Computed values

Crystal  Space group  Theory  Result
Cs2 Pa1 Pb2 S6  C2/m  r²SCAN+rVV10  heat of formation -1.24 eV atom⁻¹
F8 In2 Mo1 Na1  C2/m  r²SCAN+U  effective electron mass along c* 0.41 m_e; electron effective mass m<sub>e</sub>* along the a direction 3.6 m_e; m<sub>e</sub>* along b 5.2 m_e
Na3 Np1 S6 Ti2  C2/m  r2SCAN  DOS(E<sub>F</sub>) (with SOC) 0.45 per eV per atom
Ca5 H1 Sn3  I4/mcm  r2SCAN  heat of formation -0.77 eV atom⁻¹
Ag2 Na1 Te2 Tl1  P-3m1  r²SCAN+rVV10  electron effective mass for density of states calculations 0.14 m_e; electron effective density of states (Nc) at 300 K 1.3e+18 cm⁻³; E<sub>CB2</sub> − E<sub>CB1</sub> 1.19 eV; m<sub>h</sub>* 0.51 m_e; hole density-of-states effective mass 2.0 m_e; N<sub>v</sub> at 300 K 7.1e+19 cm⁻³
LiPbInBr4  P21/m  r²SCAN+rVV10  mean net atomic charge of Li from Bader analysis 0.89 e; mean net atomic charge of Pb from Bader analysis 1.21 e; mean net atomic charge of In from Bader analysis 0.77 e; mean net atomic charge of Br from Bader analysis -0.72 e
C<sub>8</sub>H<sub>8</sub>O<sub>2</sub>S<sub>2</sub>  P-1  r²SCAN+rVV10  formation energy relative to the convex hull 216 meV/atom; atomisation energy per atom 4.78 eV atom⁻¹; crystal density 1.66 g/cm3
Al1 Au5  C2/m  r2SCAN  calculated band-gap energy (incl. SOC) 0.00 eV